According to r²SCAN+rVV10, TlSe-type In0.5Ga0.5Se has a 5s-projected local density of states at the Fermi level per eV per indium atom of 0.070, a 5p-projected local density of states at the Fermi level per eV per indium atom of 0.066, a 4s-projected local density of states at the Fermi level per eV per gallium atom of 0.004, a 4p-projected local density of states at the Fermi level per eV per gallium atom of 0.007 and a 4p-projected local density of states at the Fermi level per eV per selenium atom of 0.060.

At the r²SCAN level, BaAg4Ga2 [Cmmm] shows a shortest Ag–Ga distance of 2.67 angstrom and a shortest Ba–Ag distance of 3.50 angstrom.

At the r²SCAN+rVV10 level, C17H12FNO3 [P21] shows an average Bader volume of C of 9.5 Å3, an average Bader volume of H of 6.4 Å3, an average Bader volume of O of 15.0 Å3, an average Bader volume of N of 15.8 Å3 and an average Bader volume of F of 15.9 Å3.

At the r²SCAN level, Y3ScPd2 [Immm] shows a Re ε_r at 633 nm wavelength of -6.3 and an imaginary part of the dielectric constant at a wavelength of 633 nm of 14.

At the r²SCAN level, KNa2ThF8 [I-4m2] shows a magnetization of 0.063 T and a DOS spin polarization at E_F of -100 %.

According to r²SCAN, AcCuMgSe3 [P21/m] has a centroid of the occupied Se 4p PDOS (E_VBM = 0) of -2.85 eV.

According to r²SCAN+rVV10 shifted to the HSE06 gap, Cs2PdSeS [Imm2] has a long-wavelength refractive index of 2.35, a high-frequency dielectric constant ε_∞ of 5.54, a real refractive index (589 nm) of 2.58, a birefringence in the long-wavelength limit of 0.587, a birefringence at 589 nm of 0.871 and a direct absorption edge (α = 1 μm⁻¹) of 2.72 eV.

According to r²SCAN, Sr2Ir3PtGa4 [P-4m2] has an optical reflectivity R at 450 nm of 53 %, an optical reflectivity R at 550 nm of 59 %, an optical reflectivity R at 633 nm of 59 % and an optical reflectivity R at 650 nm of 59 %.

According to r²SCAN+U, YFe2O4 [C2/m] has an average Bader volume of Y of 12.3 Å3, an average Bader volume of Fe of 9.8 Å3 and an average Bader volume of O of 14.1 Å3.

According to r²SCAN, Sr2BiPoO6 [P21/c] has an interband part of Im ε(ω) at a photon energy of 0.5 eV of 0.12, an interband part of Im ε(ω) at a photon energy of 0.75 eV of 0.24, an interband part of Im ε(ω) at a photon energy of 1 eV of 0.18, an interband part of Im ε(ω) at a photon energy of 1.25 eV of 0.17, an interband part of Im ε(ω) at a photon energy of 1.5 eV of 0.16 and an interband part of Im ε(ω) at a photon energy of 2 eV of 0.13.

According to r²SCAN, Ti3TaRu4 [Pmmm] has a B_0 of 241 GPa.

At the r²SCAN level, Ta2ZnAl3 [P63/mmc] shows an average Bader volume of Ta of 18.5 Å3, an average Bader volume of Zn of 18.2 Å3 and an average Bader volume of Al of 10.6 Å3.